Simulation summary

crystal & space group & system & theory & remark & result \\
\hline
LaRu2Ge2 & I4/mmm & - & MS2 & - & density of states N(E) averaged over approximately E$_{F}$ ± 0.2 eV 0.448 states/eV per atom \\
CuGeSb$_{2}$S$_{5}$ & #156 & (0001) in-plane biaxial strain of +1% & DFT (r2SCAN) & - & density of states N(E) averaged over approximately E$_{F}$ ± 0.2 eV 0.472 states/eV per atom \\
NbTe2 & R3m & at 8 GPa & PBE+D3(BJ) & - & density of states N(E) averaged over approximately E$_{F}$ ± 0.2 eV 0.875 states/eV per atom; mean carrier speed at the Fermi energy 2.647 10⁵ m/s \\
RuCoNi$_{2}$ & #166 & - & PBE+D2 & - & density of states N(E) averaged over approximately E$_{F}$ ± 0.2 eV 1.338 states/eV per atom; mean carrier speed at the Fermi energy 2.917 10⁵ m/s; spin polarisation in the vicinity of the Fermi level -33.14 %; maximum local spin moment 1.793 μB \\
Pt3CoGeSi3 & Pm & - & DFT (r2SCAN) & - & density of states N(E) averaged over approximately E$_{F}$ ± 0.2 eV 0.271 states/eV per atom \\
InGe$_{2}$GaSe$_{5}$ & #156 & - & DFT (PBEsol) & doubtful & density of states N(E) averaged over approximately E$_{F}$ ± 0.2 eV 0.097 states/eV per atom \\
vanadium dioxide(R) & - & (100) in-plane biaxial strain of +1.6% & DFT (r2SCAN) & - & density of states N(E) averaged over approximately E$_{F}$ ± 0.2 eV 0.461 states/eV per atom; spin polarisation in the vicinity of the Fermi level 100 %; maximum local spin moment 1.118 μB \\
AuAlH$_{4}$ & #65 & - & rev-vdW-DF2 & - & density of states N(E) averaged over approximately E$_{F}$ ± 0.2 eV 0.015 states/eV per atom \\